DFT results

V3Ga (vanadium-gallium) in Pm-3n, cell parameters taken from Nb3Ga
functional: r²SCAN
density of states within about 0.2 eV of the Fermi level: 1.210 states/eV per atom
spin polarisation near the Fermi level: -42.03 %
largest spin moment on one atom: 0.699 μB

V2Ru3Ir3 in P-6m2
functional: LDA (VWN)
density of states within about 0.2 eV of the Fermi level: 1.170 states/eV per atom